{"formula": "β-BaV2P4O14(010) slab", "case": "terminated by half a layer of Ba over O, from the bulk band edges", "xc": "r2SCAN+U", "ionization potential [eV]": 4.86}
{"formula": "Au2SrO4", "sg": "No. 88", "case": "H in an interstitial position (H_i)", "xc": "r2SCAN with HSE06 band edges", "transition level above valence band (+1/0) [eV]": 2.40, "transition level below conduction band (+1/0) [eV]": 0.85, "transition level above valence band (0/-1) [eV]": 2.44, "transition level below conduction band (0/-1) [eV]": 0.81}
{"formula": "Y3CuSiS7", "sg": "P63", "case": "Si vacancy, in the growth that favours it most", "xc": "r2SCAN with HSE06 band edges", "remark": "further charges may be stable", "formation energy with Fermi level at valence band top (charge -4) [eV]": 8.64}
{"formula": "WZn2O4", "sg": "No. 15", "case": "substitutional Co impurity at the Zn site (CoZn)", "xc": "HSE06", "transition level above valence band (0/-1) [eV]": 1.56, "transition level below conduction band (0/-1) [eV]": 0.31}
{"formula": "Ruddlesden-Popper SrLa2Al2O7", "sg": "I4/mmm", "case": "La on Sr's site", "xc": "DD-RSH-CAM", "remark": "further charges may be stable", "transition level above valence band (+1/0) [eV]": 5.61, "transition level below conduction band (+1/0) [eV]": 0.02}
{"formula": "TiLa3Sb5(0001) slab", "sg": "No. 193", "case": "terminated by La3Sb3 over TiSb2", "xc": "r2SCAN+rVV10", "work function [eV]": 3.53}
{"formula": "dimagnesium diborate", "sg": "No. 2", "case": "interchange of one B atom and one Mg atom, charge: 0", "xc": "r2SCAN", "remark": "ends as another defect, in which an exchanged atom lies far from the site that it was given", "energy to exchange two nearby atoms [eV]": 4.05}
{"formula": "4H-carborundum", "case": "substitutional Sn impurity at the C site (SnC), Wyckoff position 2b at (1/3, 2/3, 0.44)", "xc": "r2SCAN with HSE06 band edges", "transition level above valence band (+3/+2) [eV]": 0.28, "transition level below conduction band (+3/+2) [eV]": 2.86, "transition level above valence band (+2/+1) [eV]": 0.58, "transition level below conduction band (+2/+1) [eV]": 2.56, "transition level above valence band (+1/0) [eV]": 1.11, "transition level below conduction band (+1/0) [eV]": 2.03}
{"formula": "Ni3Ca4C5", "sg": "No. 12", "case": "Al in dilute solid solution", "xc": "r2SCAN", "remark": "it replaces Ni; with a chemical potential of -0.28 eV for the replaced atom", "heat of solution from its element [eV]": 0.05}
{"formula": "PdSr4O6", "sg": "No. 167", "xc": "r2SCAN", "computed least direct gap [eV]": 2.01}
{"formula": "PdBa2O3(101) slab", "sg": "No. 71", "case": "terminated by Ba over O, from the bulk band edges", "xc": "r2SCAN", "electron affinity [eV]": 1.75}
{"formula": "enstatite (magnesium metasilicate)", "case": "Mg-on-Si antisite (MgSi), Wyckoff site 8c, atomic coordinates 0.2, 0.03, 0.84", "xc": "r2SCAN with HSE06 band edges", "zero phonon line (electron capture at charge -1) [eV]": 3.77, "relaxation energy (electron capture at charge -1) [eV]": 1.29, "mean phonon energy (electron capture at charge -1) [meV]": 74, "lower bound on the Huang Rhys factor (electron capture at charge -1)": 17.3, "classical barrier to nonradiative capture (electron capture at charge -1) [eV]": 1.19, "emission peak if radiative (electron capture at charge -1) [eV]": 2.47}
{"formula": "CuMnVO4", "sg": "Cmcm", "case": "(100) surface, ending in half a plane of O over CuMnVO2, 2 O and CuMnVO2", "xc": "r2SCAN+U", "moment within spheres of topmost atoms (Mn) [μB]": 4.01}
{"formula": "BaVO3Cl", "sg": "Pnma", "case": "(101) surface, ending in Cl over Ba, from the bulk band edges", "xc": "HSE06", "ionization potential [eV]": 7.74}
{"formula": "InSe3", "sg": "No. 1", "case": "substitutional O impurity at the Se site (OSe), 1a (0.56, 0.9, 0.86), allowed μi giving the lowest defect ΔHf", "xc": "r2SCAN+rVV10 with HSE06 band edges", "remark": "further charges may be stable", "formation energy with Fermi level at valence band top (charge +1) [eV]": 0.88, "formation energy with Fermi level at valence band top (charge 0) [eV]": 1.03, "formation energy with Fermi level at valence band top (charge -2) [eV]": 2.83}
{"formula": "Pd2FeSe2", "sg": "No. 72", "case": "Ni in dilute solid solution", "xc": "r2SCAN", "remark": "it replaces Fe; with a chemical potential of -0.19 eV for the replaced atom", "heat of solution from its element [eV]": -0.28}
{"formula": "sodium strontium orthoborate(100) slab", "sg": "No. 14", "case": "terminated by O over O and NaSrB", "xc": "r2SCAN", "filled surface states above valence top [eV]": 0.27, "empty surface states below conduction bottom [eV]": 0.24, "tensile surface stress averaged over directions [N/m]": 0.2}
{"formula": "BaAl(BO3)F2", "sg": "P-62c", "case": "(10-10) surface, ending in half a plane of Ba over O, from the bulk band edges", "xc": "r2SCAN", "electron affinity [eV]": -0.97}
{"formula": "lithium hexatitanate", "sg": "No. 12", "case": "O self-interstitial (O_i)", "xc": "r2SCAN with HSE06 band edges", "unpaired electrons (charge +3)": 1, "unpaired electrons (charge +2)": 0.00, "unpaired electrons (charge +1)": 1, "unpaired electrons (charge 0)": 0.00, "unpaired electrons (charge -2)": 0.00}
{"formula": "BeZnSe2(30-1) slab", "sg": "No. 8", "case": "terminated by Zn2Be2Se3 over Se, from the bulk band edges", "xc": "HSE06", "ionization potential [eV]": 6.33}
{"formula": "chalcopyrite beryllium silicon nitride", "case": "Be self-interstitial (Be_i), at the chemical potential limit most favorable to the defect", "xc": "r2SCAN with HSE06 band edges", "remark": "further charges may be stable", "formation energy with Fermi level at valence band top (charge +2) [eV]": -3.42, "formation energy with Fermi level at valence band top (charge +1) [eV]": 1.33}
{"formula": "BaCo2V2O8", "sg": "I41/acd", "case": "(112) surface, ending in half a plane of O over O, half a plane of Ba2O2, V, Co, half a plane of O and O, from the bulk band edges", "xc": "r2SCAN+U", "electron affinity [eV]": 3.79}
{"formula": "Os2Mg4LiH13", "sg": "No. 194", "case": "substitutional Dy impurity at the Li site (DyLi)", "xc": "HSE06", "remark": "further charges may be stable; 4f levels left out", "transition level above valence band (+2/+1) [eV]": 3.65, "transition level below conduction band (+2/+1) [eV]": 0.95, "transition level above valence band (+1/-1) [eV]": 3.79, "transition level below conduction band (+1/-1) [eV]": 0.80}
{"formula": "β-indium sulphide", "case": "In-site vacancy (VIn), 8e Wyckoff site, (x, y, z) = (0, 0.25, 0.2)", "xc": "HSE06", "transition level above valence band (+3/+1) [eV]": 0.92, "transition level below conduction band (+3/+1) [eV]": 0.95, "transition level above valence band (+1/-3) [eV]": 1.24, "transition level below conduction band (+1/-3) [eV]": 0.63}
{"formula": "CeSe2S", "sg": "P21/m", "xc": "r2SCAN+rVV10", "exfoliation energy [meV/Å²]": 19.3, "exfoliation energy [meV/atom]": 54, "layer ionisation energy [eV]": 6.21, "layer electron affinity [eV]": 5.48}
{"formula": "In0.75Mo0.25N", "sg": "P63mc", "case": "random alloy", "xc": "r2SCAN", "remark": "The cell didn't keep the structure that is given, since its atoms moved up to 1.2 Å from their sites, so its values are those of a distorted form", "formation energy [eV/atom]": 0.00}
{"formula": "rubidium hexaiodoplatinate(IV)", "sg": "No. 225", "case": "(111) slab, terminated by RbI3 over Pt, from the bulk band edges", "xc": "r2SCAN+rVV10", "ionization potential [eV]": 5.59}
{"formula": "Mo3Si0.25Ga0.75", "sg": "Pm-3n", "case": "random alloy", "xc": "r2SCAN", "formation energy [eV/atom]": -0.22}
{"formula": "CdInSbTe", "sg": "R3m", "case": "C on Sb's site, in the growth that favours it most", "xc": "r2SCAN+rVV10 with HSE06 band edges", "formation energy with Fermi level in mid gap [eV]": 2.97}
{"formula": "sulfuric anhydride", "sg": "No. 14", "case": "neutral O-site vacancy (VO), 4e site (0.29, 0.2, 0.44), under O-rich conditions", "xc": "r2SCAN+rVV10", "unrelaxed formation energy [eV]": 1.99, "change of net moment [μB]": 0.0}
{"formula": "GaAgSeS(010) slab", "sg": "No. 9", "case": "terminated by AgSe over Ga", "xc": "r2SCAN", "outer atoms move out from slab middle (Se) [Å]": 0.47, "outer atoms move out from slab middle (Ag) [Å]": -0.61}
{"formula": "YMgAl0.238Zn0.762", "sg": "No. 189", "case": "substitutionally disordered alloy", "xc": "r2SCAN", "formation energy [eV/atom]": -0.32}